Computed values

At the PBEsol ΔSCF on HSE06 geometries level, an O atom (bonded to 2 Si at 1.67 to 1.68 Å and 1 Na at 2.56 Å; bonded to the added Na; 4.1 Å into the amorphous SiO2 from the interface) at interstitial Na (charge +1; 2.9 Å into the amorphous SiO2 from the interface) in a stack of SiO2 on Si3N4 (remark: atoms' shifts narrowly missed their lab check; one small model of the interface) shows an O 1s core-level shift relative to the same atom in the defect-free structure of 0.99 eV, an initial-state contribution to the O 1s core-level shift relative to the same atom without the defect of 1.10 eV and a final-state contribution to the O 1s core-level shift relative to the same atom without the defect of -0.11 eV. According to RPBE-D3//r2SCAN+rVV10, SiH2(NEt2)2 adsorbed on amorphous HfO2 with 6.7 OH per nm² (associative (non-dissociative) adsorption at 0.42 nm⁻²) (remark: not checked against measurements; one small patch, and a learned potential made the glass) has a ΔE_ads (negative means binding) of -1.33 eV. At the DFT-LDA level, polar orthorhombic (Pca21) Hf0.5Zr0.5O2 with La on 6.25% of the cation sites and compensating vacancies on 1.56% of the O sites (stress-free, one quasi-random Hf15Zr15La2O63 cell, uniform polarization reversal with oxygen crossing the cation planes, through Pbcm) (remark: the same calculation in r2SCAN+rVV10 missed its lab check; real films switch at far lower fields) shows a forward intrinsic coercive field (maximum-slope estimate from the switching path) of 17.6 MV/cm and an intrinsic coercive field for backward switching, from the steepest slope of the energy path of 17.2 MV/cm. According to PBE0-D3(BJ)//ωB97X-D3(BJ), dissociative electron attachment to gas-phase CrBr producing Cr⁻ and Br (remark: not checked against measurements; includes a large, rough spin-orbit shift) has a thermochemical threshold E_th(0 K) of 2.89 eV. At the RPBE on r2SCAN geometries level, Cd on Ir's site at the coherent twin boundary on (111) in cubic Ir (Fm-3m, No. 225) (remark: not checked against measurements) shows a ΔE_seg (site adjacent to the fault plane, nearest position, negative = segregation favored) of -0.154 eV. At the r2SCAN+rVV10 level, a parallel-stacked SnS2 (top)/GaSe (bottom) bilayer in the AbbA CaB configuration (stacking order: bottom → top, anions: uppercase, in-plane lattices: strained to match) (remark: not checked against measurements) shows an E_VBM relative to the top-surface vacuum level, at k = Γ + 0.24(K − Γ) of -6.082 eV, a layer-resolved VBM weight (layer 1, numbered bottom to top) of 93 %, a layer-resolved VBM weight (layer 2, numbered bottom to top) of 7 %, an E_CBM at M w.r.t. the vacuum above the top surface of -5.275 eV, a CBM weight on layer 1 from the bottom of 1 % and a CBM weight on layer 2 from the bottom of 99 %. According to harmonic transition-state theory on rev-vdW-DF2, the dissociation step *Ir(CH2CHCH2)2(CH2CHCH) → *Ir(CH2CHCH2)2 + *CH2CHCH on the (110) facet of IrAl terminated by both Al and Ir (remark: this method missed its lab check on barriers; a bond is so stretched that an adsorbate may be little more than its pieces) has a lg(k_rev/s⁻¹) at 300 °C, site-normalised, unit coverages of 7.7. At the ωB97M-V//PBE0-D3(BJ) level, the gas-phase reaction Mo(NEtMe)5 → Mo(NHMe)(NEtMe)4 + C2H4 (remark: not checked against measurements) shows a 298 K reaction enthalpy of 65.2 kJ/mol, a ΔG (298 K, 1 bar) of 18 kJ/mol, a ΔG (500 K, 1 bar) of -16 kJ/mol and a ΔG (700 K, 1 bar) of -49 kJ/mol.